Q: What does optB88-vdW//rev-vdW-DF2 give for scission of surface-bound COOH into surface-bound CO and OH on Ru(0001) (remark: not checked against measurements)?
A: The ΔE<sub>rxn</sub> (species adsorbed separately) is -0.85 eV.

Q: What does RPBE//r2SCAN+rVV10 give for the reaction HfCl4 → HfCl3* + Cl* on clean Cu(100) (1.01 nm² of surface per supercell) (remark: not checked against measurements)?
A: The ΔE<sub>r</sub> for forming the adsorbed products from the non-interacting reactants is 0.51 eV.

Q: What does rev-vdW-DF2 on r2SCAN+rVV10 geometries give for the reaction Zr-O + NH3 → Zr-NH2 + H-O of one molecule with one Zr-O bond in amorphous phase of ZrO<sub>2</sub> (lowest located in a site search for this bond type) (remark: the same calculation in r2SCAN+rVV10 missed its lab check on reaction energies; a learned potential made the glass; the search is unsure in glasses with a metal; the attacked bond doesn't fully break)?
A: The overall reaction energy from the free gas molecule and guest-free glass to the product (negative if downhill) is -0.06 eV.

Task: estimate the rev-vdW-DF2//r2SCAN+rVV10 result for the reaction [CHO2]* + HfCp(NMe2)3 → NMe2* + [CHO2]Hf(C5H5)(NMe2)2* (HfCp(NMe2)3 = (cyclopentadienyl)tris(dimethylamido)hafnium) at a full inhibitor layer of HCOOH (bound by HCOOH + OH* → CHO2* + H2O; 6.7 per nm²), less one molecule per cell, on amorphous HfO<sub>2</sub> with 6.7 OH/nm² (1.19 nm² of surface per supercell) (remark: not checked against measurements; one patch of a glass that a learned potential made).
Answer: ΔE<sub>r</sub> for forming the adsorbed products from the non-interacting reactants -1.06 eV

Task: estimate the RPBE//rev-vdW-DF2 result for Al(CH<sub>3</sub>)Cl(a) → AlCl(a) + CH<sub>3</sub>(a), CoAl(110), Al/Co termination (remark: this method puts whole depositions too far uphill).
Answer: ΔE<sub>rxn</sub> (species adsorbed separately) -0.16 eV

Task: estimate the r2SCAN+rVV10 result for the etch step *NbF3 + *F → NbF4(g) (the Nb is an adatom, and takes F from the terrace) on Nb(110) whose terrace holds 0.8 F atoms per nm² (periodic surface cell, 1.23 nm² in area) (remark: not checked against measurements; the open-shell product is less sure).
Answer: ΔE<sub>rxn</sub> (to separated products) 3.91 eV, product desorption energy 3.32 eV and desorption energy of the gaseous product from its lowest adsorbed form found 3.81 eV

Task: estimate the optB88-vdW//rev-vdW-DF2 result for the reaction OSiO* → SiO* + O* on Al/Sc-terminated Al3Sc(111) (remark: not checked against measurements).
Answer: ΔE<sub>rxn</sub> (species adsorbed separately) -0.24 eV

Task: estimate the r2SCAN+rVV10//rev-vdW-DF2 result for bond cleavage in CH<sub>2</sub>NH* yielding CHNH* and H* on the Mo/N-terminated (001) facet of β-phase Mo<sub>2</sub>N (remark: not checked against measurements).
Answer: ΔE<sub>rxn</sub> (species adsorbed separately) 0.03 eV

Q: What does r2SCAN on r2SCAN+rVV10 geometries give for the reaction Al-O + H2O → Al-OH + H-O of one molecule with one Al-O bond in amorphous phase of Zr<sub>2</sub>Al<sub>2</sub>O<sub>7</sub> (at one 1.81 Å bond chosen for a low-energy saddle point, where the Al under attack has 5 O neighbours and the leaving O has 1 Al and 2 Zr, its other bonds lying at 101° and 125° to this one) (remark: the same calculation in r2SCAN+rVV10 missed its lab check on reaction energies; a learned potential made the glass; other bonds change too; the search is unsure in glasses with a metal; the attacked bond doesn't fully break)?
A: The overall reaction energy from the free gas molecule and guest-free glass to the product (negative if downhill) is 0.09 eV.

Q: What does r2SCAN+rVV10 give for the reaction Ru(chd)(CO)3 → Ru(chd)(CO)2* + CO* (Ru(chd)(CO)3 = tricarbonyl(1,3-cyclohexadiene)ruthenium) on clean Mo(110) (1.12 nm² of surface per supercell) (remark: not checked against measurements)?
A: The ΔE<sub>r</sub> for forming the adsorbed products from the non-interacting reactants is -5.81 eV.

Task: estimate the HSE06-D3(BJ)//r2SCAN+rVV10 result for the etch step (*Si)SiH(OH)2 → *SiH + Si(OH)2(g) (Si(OH)2 leaving) on Si(111) capped by a monolayer of H, one on each topmost Si (periodic surface cell, 1.15 nm² in area) (remark: not checked against measurements).
Answer: ΔE to the adsorbed final state, prior to desorption 1.56 eV

Task: estimate the r2SCAN+rVV10//rev-vdW-DF2 result for the reaction HCl* → Cl* + H* on Si-terminated tetragonal MoSi2(112) precovered with 4.8 Cl per nm² (1.24 nm² cell) (remark: not checked against measurements; the surface itself rearranges; the layer rearranges into a higher form than its reference, and a lower one may exist).
Answer: ΔE<sub>rxn</sub> (species adsorbed separately) -1.08 eV

Q: What does RPBE//rev-vdW-DF2 give for the bond scission of adsorbed RuCl(CO)<sub>3</sub> that gives RuCl(CO)<sub>2</sub>* and CO* on the Al-terminated (100) surface of RuAl (remark: this method puts whole depositions too far uphill)?
A: The ΔE<sub>rxn</sub> (species adsorbed separately) is -0.45 eV.

Q: What does rev-vdW-DF2 give for the reaction Ta(NH2)Cl2* → TaCl2* + NH2* on N-terminated ε-TaN(10-11) (remark: this method puts whole depositions too far uphill)?
A: The ΔE<sub>rxn</sub> (species adsorbed separately) is -0.32 eV.

Q: What does rev-vdW-DF2 on r2SCAN+rVV10 geometries give for the reaction Si-C + CH3OH → Si-OCH3 + H-C of one molecule with one Si-C bond in a-SiCN:H with 39 at.% H (modeled as Si<sub>36</sub>N<sub>22</sub>C<sub>28</sub>H<sub>54</sub>) (scission of one 1.96 Å bond chosen for its low-lying transition state, with 1 N and 3 C around the attacked silicon and 1 H and 3 Si around the leaving carbon, whose other bonds lie 102°, 111° and 121° from it) (remark: the same calculation in r2SCAN+rVV10 missed its lab check on reaction energies; the glass is a bond-switching model)?
A: The overall reaction energy from the free gas molecule and guest-free glass to the product (negative if downhill) is -1.08 eV.

Q: What does optB88-vdW//rev-vdW-DF2 give for the reaction Co(Me-amd)2* + H* → Co(Me-amd)* + HMe-amd* on Co/Si-terminated CoSi(100) (HMe-amd: N,N'-dimethylacetamidine, Me-amd: N,N'-dimethylacetamidinate) (remark: this method puts whole depositions too far uphill)?
A: The ΔE<sub>rxn</sub> (species adsorbed separately) is 0.34 eV.

Q: What does rev-vdW-DF2 give for Al(CH<sub>3</sub>)<sub>3</sub>Cl* + Rh(PF<sub>3</sub>)<sub>2</sub>* → Rh(CH<sub>3</sub>)(PF<sub>3</sub>)<sub>2</sub>* + Al(CH<sub>3</sub>)<sub>2</sub>Cl* on Rh(111) (remark: this method puts whole depositions too far uphill; a pose with a barely broken bond is lower)?
A: The ΔE<sub>rxn</sub> (species adsorbed separately) is -1.22 eV.

Task: estimate the r2SCAN+rVV10//rev-vdW-DF2 result for the reaction Ir(MeCp)* + H* → Ir* + MeCpH* on Ir(211) (MeCpH: 1-methylcyclopentadiene) (remark: this method puts whole depositions too far uphill).
Answer: ΔE<sub>rxn</sub> (species adsorbed separately) 0.38 eV

Task: estimate the r2SCAN+rVV10 result for the reaction O-H* + CoCp(CO)2 → O-Co(CO)2* + CpH (CoCp(CO)2 = dicarbonyl(cyclopentadienyl)cobalt) on amorphous SiO<sub>2</sub> with 4.1 OH/nm² (1.45 nm² of surface per supercell) (remark: not checked against measurements; one patch of a glass that a learned potential made; other bonds change too; the slab has a lower form).
Answer: ΔE<sub>r</sub> for forming the adsorbed products from the non-interacting reactants 0.50 eV, ΔE<sub>rxn</sub> (separated reactants → separated products) 1.09 eV and desorption energy of the gaseous by-product 0.59 eV

Task: estimate the rev-vdW-DF2 result for the reaction CH3C(O)CHC(CH)O* → CH3C(O)CHC(C)O* + H* on Si-terminated CoSi2(111) (remark: not checked against measurements; the surface itself rearranges).
Answer: ΔE<sub>rxn</sub> (species adsorbed separately) 0.22 eV

Q: What does ωB97M-V//r2SCAN+rVV10 give for the reaction N-H* + Ru(cymene)(chd) → N-Ru(cymene)(chd·H)* (Ru(cymene)(chd) = (1,3-cyclohexadiene)(p-cymene)ruthenium) at a full inhibitor layer of acetic acid (bound by AcOH + NH2* → C2H3O2* + NH3; 4.3 per nm²), less one molecule per cell, on amorphous Si3N4 with 4.3 NH2 and 4.3 NH per nm² (1.16 nm² cell) (remark: not checked against measurements; a spectator ligand has slipped on or left its metal; its edge-sharing tetrahedra may be unusually reactive; one patch of a glass that a learned potential made; the slab has a lower form)?
A: The ΔE<sub>r</sub> for forming the adsorbed products from the non-interacting reactants is 0.17 eV.

Task: estimate the RPBE//rev-vdW-DF2 result for the reaction Al(dmap)* → Al* + dmap* on Al/Ni-terminated NiAl(110) (dmap: 1-dimethylamino-2-propoxide) (remark: this method puts whole depositions too far uphill).
Answer: ΔE<sub>rxn</sub> (species adsorbed separately) 1.87 eV

Q: What does rev-vdW-DF2 on r2SCAN+rVV10 geometries give for the reaction P=O + NH3 → P(NH2)-OH of one molecule with one P=O bond in phosphosilicate glass (PSG) with P:Si = 1:8 (Si<sub>32</sub>P<sub>4</sub>O<sub>74</sub> model) (lowest located in a site search for this bond type) (remark: the same calculation in r2SCAN+rVV10 missed its lab check on reaction energies; the glass is a bond-switching model)?
A: The overall reaction energy from the free gas molecule and guest-free glass to the product (negative if downhill) is 0.00 eV.

Task: estimate the r2SCAN+rVV10 result for the reaction Mg-O + H2O → Mg-OH + H-O of one molecule with one Mg-O bond in amorphous phase of MgSiO<sub>3</sub> (avg. over 3 typical bond sites) (remark: this method missed its lab check on reaction energies; a learned potential made the glass; the search is unsure in glasses with a metal; many such bonds gave no path; at some sites the attacked bond doesn't fully break; at some sites the product is barely a minimum).
Answer: overall reaction energy from the free gas molecule and guest-free glass to the product (negative if downhill) 0.45 eV

Q: What does optB88-vdW//rev-vdW-DF2 give for loss of one H atom from adsorbed SiH<sub>2</sub>F<sub>2</sub> to the surface, forming SiHF<sub>2</sub>* and H*, on Si-terminated NiSi<sub>2</sub>(111) (remark: not checked against measurements)?
A: The ΔE<sub>rxn</sub> (species adsorbed separately) is -0.62 eV.

Task: estimate the r2SCAN+rVV10//rev-vdW-DF2 result for the reaction Al(CH3)(Cp)* → Al(Cp)* + CH3* on Al-terminated γ-TiAl(110) (remark: this method puts whole depositions too far uphill; the slab's lower magnetic state isn't used).
Answer: ΔE<sub>rxn</sub> (species adsorbed separately) 0.02 eV

Task: estimate the r2SCAN+rVV10//rev-vdW-DF2 result for the reaction Ti(N(CH3)2)CpN* → TiCpN* + N(CH3)2* on N/Ti-terminated TiN(100) (remark: this method puts whole depositions too far uphill).
Answer: ΔE<sub>rxn</sub> (species adsorbed separately) 1.29 eV

Task: estimate the RPBE//r2SCAN+rVV10 result for the reaction Cl* + H* → HCl(g) (recombinative desorption) at neighbouring atoms of two dimers in one row (Si-Cl and Si-H) on (001)-(2×1) surface of Si<sub>0.5</sub>Ge<sub>0.5</sub>, hydrogen-terminated away from the reaction site (slab model with a 2.46 nm² lateral cell) (remark: not checked against measurements; one random arrangement of the alloy).
Answer: reaction energy with products at infinite separation 2.78 eV, energy change of reaction up to the adsorbed products 2.81 eV and desorption energy of the gaseous product -0.03 eV

Task: estimate the PBE0-D3(BJ) on r2SCAN+rVV10 geometries result for the reaction Si-C + H2O → Si-OH + H-C of one molecule with one Si-C bond in organosilicate glass (SiCOH) with CH2 as a quarter of its bridges (modelled as Si32C16O48H32) (at one 1.86 Å bond picked for a low transition state, with the attacked Si bonded to 3 O and 1 C, and the leaving C to 2 H and 2 Si at angles of 110°, 110° and 112° to the bond) (remark: the same calculation in r2SCAN+rVV10 missed its lab check on reaction energies; the glass is a bond-switching model).
Answer: overall reaction energy from the free gas molecule and guest-free glass to the product (negative if downhill) -0.81 eV

Task: estimate the optB88-vdW//rev-vdW-DF2 result for H abstraction from adsorbed cyclo[C(CH<sub>2</sub>CH<sub>3</sub>)(SiH)CHCHCHCH] giving adsorbed cyclo[C(CH<sub>2</sub>CH<sub>3</sub>)(Si)CHCHCHCH] and adsorbed H on Ni-terminated δ-Ni<sub>2</sub>Si(100) (b < a < c setting) (remark: not checked against measurements).
Answer: ΔE<sub>rxn</sub> (species adsorbed separately) -0.16 eV

Q: What does rev-vdW-DF2 give for the bond scission of adsorbed CHNH that gives CH* and NH* on the Si-terminated (10-12) surface of NbSi<sub>2</sub> (remark: not checked against measurements; the surface itself rearranges)?
A: The ΔE<sub>rxn</sub> (species adsorbed separately) is -1.17 eV.

Task: estimate the r2SCAN+rVV10//rev-vdW-DF2 result for W(CH<sub>3</sub>)Br* → W(CH<sub>3</sub>)* + Br* on W(110) (remark: this method puts whole depositions too far uphill).
Answer: ΔE<sub>rxn</sub> (species adsorbed separately) 0.29 eV